Within rev-vdW-DF2, CH3CHO adsorbed on Pt(111) is found to have a zero-point energy change on adsorption of 0.05 eV, a net Bader charge on the adsorbate of -0.26 e, a work function change on adsorption (one adsorbate per 1.29 nm²) of -0.46 eV and a highest harmonic wavenumber of the adsorbate of 3024 cm-1.